Calculated properties

[optB88-vdW//rev-vdW-DF2] the reaction CH3CH* → CH2CH* + H* on Mo(111) (remark: the same calculation in rev-vdW-DF2 missed its lab check): Ea from the adsorbed reactant = 0.29 eV
[optB88-vdW//rev-vdW-DF2] the reaction CH3CH2C(O)CHCCHCHCH* → CH3CHC(O)CHCCHCHCH* + H* on Ru(0001) (remark: the same calculation in rev-vdW-DF2 missed its lab check): Ea from the adsorbed reactant = 0.27 eV